ZnSnF6 (space group P-31c) by r²SCAN + spin-orbit coupling -> hole-band spin splitting 0.00 meV, coefficient α of the SOC-induced valence-band spin splitting 0.00 eV Å, spin splitting Δ_CB 0.00 meV, linear spin-splitting coefficient of the conduction band 0.00 eV Å
orthorhombic RhPTe (space group Pbca, no. 61) by r²SCAN + spin-orbit coupling -> hole-band spin splitting 0.00 meV, coefficient α of the SOC-induced valence-band spin splitting 0.00 eV Å, spin splitting Δ_CB 0.00 meV, linear spin-splitting coefficient of the conduction band 0.00 eV Å
triclinic C12H14N2O4SZn (space group P-1, no. 2) by r²SCAN + spin-orbit coupling -> hole-band spin splitting 0.00 meV, coefficient α of the SOC-induced valence-band spin splitting 0.00 eV Å, spin splitting Δ_CB 0.00 meV, linear spin-splitting coefficient of the conduction band 0.00 eV Å
monoclinic AgSr2SbO6 (space group P2_1/c, no. 14) by r²SCAN + spin-orbit coupling -> hole-band spin splitting 0.00 meV, coefficient α of the SOC-induced valence-band spin splitting 0.00 eV Å, spin splitting Δ_CB 0.00 meV, linear spin-splitting coefficient of the conduction band 0.00 eV Å
orthorhombic HgCs2Cl4 (space group Pnma, no. 62) by r²SCAN + spin-orbit coupling -> hole-band spin splitting 0.00 meV, coefficient α of the SOC-induced valence-band spin splitting 0.00 eV Å, spin splitting Δ_CB 0.00 meV, linear spin-splitting coefficient of the conduction band 0.00 eV Å
triclinic C19H15NO2 (space group P-1, no. 2) by r²SCAN + spin-orbit coupling -> hole-band spin splitting 0.00 meV, coefficient α of the SOC-induced valence-band spin splitting 0.00 eV Å, spin splitting Δ_CB 0.00 meV, linear spin-splitting coefficient of the conduction band 0.00 eV Å
monoclinic Ca3P2 (space group C2/m, no. 12) by r²SCAN + spin-orbit coupling -> hole-band spin splitting 0.00 meV, coefficient α of the SOC-induced valence-band spin splitting 0.00 eV Å, spin splitting Δ_CB 0.00 meV, linear spin-splitting coefficient of the conduction band 0.00 eV Å
triclinic Hf2ON2 (space group P1, no. 1) by r²SCAN + spin-orbit coupling -> hole-band spin splitting 16 meV, spin splitting Δ_CB 0.00 meV
orthorhombic GeTe2F12 (space group Pnnm, no. 58) by r²SCAN + spin-orbit coupling -> hole-band spin splitting 0.00 meV, coefficient α of the SOC-induced valence-band spin splitting 0.00 eV Å, spin splitting Δ_CB 0.00 meV, linear spin-splitting coefficient of the conduction band 0.00 eV Å
cubic SnK6I8 (space group Fm-3m, no. 225) by r²SCAN + spin-orbit coupling -> hole-band spin splitting 0.00 meV, coefficient α of the SOC-induced valence-band spin splitting 0.00 eV Å, spin splitting Δ_CB 0.00 meV, linear spin-splitting coefficient of the conduction band 0.00 eV Å
orthorhombic YSeCl (space group Pmmn, no. 59) by r²SCAN + spin-orbit coupling -> hole-band spin splitting 0.00 meV, coefficient α of the SOC-induced valence-band spin splitting 0.00 eV Å, spin splitting Δ_CB 0.00 meV, linear spin-splitting coefficient of the conduction band 0.00 eV Å
tetragonal Ca8P5Cl (space group I-4, no. 82) by r²SCAN + spin-orbit coupling -> hole-band spin splitting 0.00 meV, spin splitting Δ_CB 0.00 meV
rhombohedral RhLiRb2F6 (space group R-3m, no. 166) by r²SCAN + spin-orbit coupling -> hole-band spin splitting 0.00 meV, coefficient α of the SOC-induced valence-band spin splitting 0.00 eV Å, spin splitting Δ_CB 0.00 meV, linear spin-splitting coefficient of the conduction band 0.00 eV Å
Cs2Tl3InBr6 (space group C2/m) by r²SCAN + spin-orbit coupling -> hole-band spin splitting 0.00 meV, coefficient α of the SOC-induced valence-band spin splitting 0.00 eV Å, spin splitting Δ_CB 0.00 meV, linear spin-splitting coefficient of the conduction band 0.00 eV Å
triclinic C13H11AgClN3 (space group P-1, no. 2) by r²SCAN + spin-orbit coupling -> hole-band spin splitting 0.00 meV, coefficient α of the SOC-induced valence-band spin splitting 0.00 eV Å, spin splitting Δ_CB 0.00 meV, linear spin-splitting coefficient of the conduction band 0.00 eV Å
BN (space group Fmm2) by r²SCAN + spin-orbit coupling -> hole-band spin splitting 0.00 meV, spin splitting Δ_CB 0.00 meV
monoclinic InRb2Cs3Cl6 (space group C2/m, no. 12) by r²SCAN + spin-orbit coupling -> hole-band spin splitting 0.00 meV, coefficient α of the SOC-induced valence-band spin splitting 0.00 eV Å, spin splitting Δ_CB 0.00 meV, linear spin-splitting coefficient of the conduction band 0.00 eV Å
tetragonal AgRb4F5 (space group I4, no. 79) by r²SCAN + spin-orbit coupling -> hole-band spin splitting 1 meV, spin splitting Δ_CB 0.00 meV
tetragonal As2Cl4F6 (space group P4/n, no. 85) by r²SCAN + spin-orbit coupling -> hole-band spin splitting 0.00 meV, coefficient α of the SOC-induced valence-band spin splitting 0.00 eV Å, spin splitting Δ_CB 0.00 meV, linear spin-splitting coefficient of the conduction band 0.00 eV Å
tetragonal ScBa2HO3 (space group P4/nmm, no. 129) by r²SCAN + spin-orbit coupling -> hole-band spin splitting 0.00 meV, coefficient α of the SOC-induced valence-band spin splitting 0.00 eV Å, spin splitting Δ_CB 0.00 meV, linear spin-splitting coefficient of the conduction band 0.00 eV Å
C22H24Cd2N6O14 (space group P-1) by r²SCAN + spin-orbit coupling -> hole-band spin splitting 0.00 meV, coefficient α of the SOC-induced valence-band spin splitting 0.00 eV Å, spin splitting Δ_CB 0.00 meV, linear spin-splitting coefficient of the conduction band 0.00 eV Å
C11H10N2O4 (space group P-1) by r²SCAN + spin-orbit coupling -> hole-band spin splitting 0.00 meV, coefficient α of the SOC-induced valence-band spin splitting 0.00 eV Å, spin splitting Δ_CB 0.00 meV, linear spin-splitting coefficient of the conduction band 0.00 eV Å
tetragonal Ba4As2O (space group I4mm, no. 107) by r²SCAN + spin-orbit coupling -> hole-band spin splitting 0.00 meV, spin splitting Δ_CB 0.00 meV
monoclinic SrN2H6Cl2 (space group C2/m, no. 12) by r²SCAN + spin-orbit coupling -> hole-band spin splitting 0.00 meV, coefficient α of the SOC-induced valence-band spin splitting 0.00 eV Å, spin splitting Δ_CB 0.00 meV, linear spin-splitting coefficient of the conduction band 0.00 eV Å